DFT results

Crystal  Symmetry  Method  Bulk elastic modulus [GPa]
Mg4B6O12S  I-43m, cubic  r2SCAN meta-GGA  176
Na2ZnAlF7 weberite  -  r2SCAN meta-GGA  71